1. amorphous InGaZnO4 (cooled at 3 K/ps), Ga atom (bonded to 4 O; 3.46 Å from the defect) at an O vacancy holding two H (charge 0; as two H on metals; the missing O was bonded to 2 In and 1 Zn; nearest metals In at 2.0 Å, In at 2.1 Å, Zn at 2.2 Å, Ga at 2.9 Å and Zn at 3.3 Å): r2SCAN (remark: not checked against measurements; a learned potential made the glass; with the core hole its sign may differ) initial-state Ga 1s binding-energy shift (relative to its element's mean in the defect-free film) -0.24 eV, initial-state Ga 1s binding-energy shift (relative to the same atom without the defect) -0.01 eV
2. amorphous form of Ga$_{2}$O$_{3}$, Ga atom (bonded to 4 O; to 5 O without the defect; 3.61 Å from the defect) at an O vacancy holding two H (charge 0; as two H on metals; the missing O was bonded to 3 Ga; nearest metals Ga at 1.8 Å, Ga at 1.8 Å, Ga at 2.5 Å, Ga at 3.1 Å and Ga at 3.5 Å): r2SCAN (remark: not checked against measurements; a learned potential made the glass; with the core hole its sign may differ) initial-state Ga 1s binding-energy shift (relative to its element's mean in the defect-free film) -0.13 eV, initial-state Ga 1s binding-energy shift (relative to the same atom without the defect) -0.03 eV
3. amorphous In-Ga-Zn oxide (In:Ga:Zn = 4:1:1), Ga atom (bonded to 5 O; 3.16 Å from the defect) at an O vacancy holding one H (charge +1; as H on metal; the missing O was bonded to 3 In and 1 Ga; nearest metals In at 2.2 Å, In at 2.3 Å, Zn at 2.8 Å, In at 2.8 Å and Ga at 3.3 Å): r2SCAN (remark: not checked against measurements; a learned potential made the glass; without the cell's charged background, about 0.2 eV higher per unit of positive charge; with the core hole its sign may differ) initial-state Ga 1s binding-energy shift (relative to its element's mean in the defect-free film) 0.29 eV, initial-state Ga 1s binding-energy shift (relative to the same atom without the defect) 0.04 eV
4. amorphous In-Ga-Zn oxide (In:Ga:Zn = 1:2:1), Ga atom (bonded to 4 O; 3.93 Å from the defect) at interstitial H (charge -1; as a hydroxyl; nearest metals Zn at 2.3 Å, Zn at 2.4 Å, Ga at 2.5 Å, In at 2.7 Å and In at 3.0 Å): r2SCAN (remark: not checked against measurements; a learned potential made the glass; metals trap two of the electrons, and in HSE06 such forms are almost never as stable as charge +1; without the cell's charged background, about 0.2 eV higher per unit of positive charge; with the core hole its sign may differ) initial-state Ga 1s binding-energy shift (relative to its element's mean in the defect-free film) 0.10 eV, initial-state Ga 1s binding-energy shift (relative to the same atom without the defect) 0.00 eV
5. amorphous mixed oxide of indium, gallium and zinc in the atomic proportions 3:1:2, Ga atom (neighbours O at 1.81, 1.84, 1.86 and 1.87 Å; nearest metal Zn at 3.00 Å; 3.27 Å from the defect) at interstitial H (charge +1; as a hydroxyl; nearest metals In at 2.5 Å, Zn at 2.5 Å, Zn at 2.5 Å, Ga at 2.7 Å and Ga at 3.0 Å): r2SCAN (remark: not checked against measurements; a learned potential made the glass; without the cell's charged background, about 0.2 eV higher per unit of positive charge; with the core hole its sign may differ) initial-state Ga 1s binding-energy shift (relative to its element's mean in the defect-free film) -0.32 eV, initial-state Ga 1s binding-energy shift (relative to the same atom without the defect) -0.40 eV
6. amorphous mixed oxide of indium, gallium and zinc in the atomic proportions 3:2:1, Ga atom (neighbours O at 1.84, 1.84 and 1.88 Å; H at 1.59 Å; nearest metal Ga at 3.00 Å; 1.59 Å from the defect) at an O vacancy holding two H (charge 0; as two H on metals; the missing O was bonded to 2 In, 1 Ga and 1 Zn; nearest metals Zn at 1.9 Å, Ga at 2.1 Å, In at 2.5 Å, In at 3.1 Å and In at 3.6 Å): r2SCAN (remark: not checked against measurements; a learned potential made the glass; with the core hole its sign may differ) initial-state Ga 1s binding-energy shift (relative to its element's mean in the defect-free film) 0.05 eV, initial-state Ga 1s binding-energy shift (relative to the same atom without the defect) 0.13 eV
7. amorphous indium-gallium oxide (1:5 In:Ga), Ga atom (with a share of the trapped electrons; neighbours O at 1.84, 1.87 and 1.93 Å; nearest metal Ga at 2.43 Å; 4.58 Å from the defect) at an O vacancy holding one H (charge -1; as H on metal; the missing O was bonded to 3 Ga; nearest metals Ga at 1.9 Å, Ga at 2.0 Å, Ga at 2.6 Å, Ga at 3.2 Å and Ga at 3.4 Å): r2SCAN (remark: not checked against measurements; a learned potential made the glass; metals trap two of the electrons, and in HSE06 such forms are almost never as stable as charge +1; without the cell's charged background, about 0.2 eV higher per unit of positive charge; with the core hole its sign may differ) initial-state Ga 1s binding-energy shift (relative to its element's mean in the defect-free film) 0.20 eV, initial-state Ga 1s binding-energy shift (relative to the same atom without the defect) 0.13 eV
8. amorphous mixed oxide of indium, gallium and zinc in the atomic proportions 2:2:1, Ga atom (bonded to 4 O; 2.63 Å from the defect) at interstitial H (charge -1; as a hydroxyl; nearest metals Ga at 2.6 Å, In at 2.6 Å, Ga at 2.6 Å, In at 2.7 Å and Ga at 3.1 Å): r2SCAN (remark: not checked against measurements; a learned potential made the glass; it may ionize in a larger cell; metals trap two of the electrons, and in HSE06 such forms are almost never as stable as charge +1; without the cell's charged background, about 0.2 eV higher per unit of positive charge; with the core hole its sign may differ) initial-state Ga 1s binding-energy shift (relative to its element's mean in the defect-free film) 0.47 eV, initial-state Ga 1s binding-energy shift (relative to the same atom without the defect) 0.45 eV